First-principles data

- W<sub>7</sub>Ta (space group Pm-3, #200), tungsten-site manganese (MnW) (14-fold site), 7.14% Mn: r2SCAN DOS near E<sub>F</sub> (about ±0.4 eV) 0.507 states/eV per atom
- Zn<sub>4</sub>RbP<sub>3</sub> (space group R-3m, #166), neutral oxygen at an interstitial site (O<sub>i</sub>), 32-atom cell: HISS calculated widest DOS gap near the Fermi level E<sub>F</sub> 1.527 eV, calculated HOMO-LUMO energy gap ΔE<sub>HL</sub> 1.527 eV
- Sn<sub>4</sub>In<sub>4</sub>Ru<sub>3</sub>Mn (space group P4, #75): MACE-MPA-0 (machine-learned potential) VRH shear modulus G 43.49 GPa, aggregate Young's modulus Y (VRH) 109.7 GPa, highest zone-center phonon frequency of the computed cell 205.3 cm^-1, mixing enthalpy with respect to P4/mbm RuInSn and P4/mbm MnInSn -8.943 meV per atom, Hill-averaged Poisson ratio 0.261, aggregate compressional wave velocity V<sub>P</sub> 3.931 km s⁻¹
- Mg3ZnIn2 (space group P4/mmm), neutral In vacancy, 24-atom cell: MS-B86bl DOS near E<sub>F</sub> (about ±0.4 eV) 0.391 states/eV per atom